First-principles data

Calculations on InGaSnO5 (Pnma) with DFT (r2SCAN) yield a heat of formation of -1.84 eV per atom.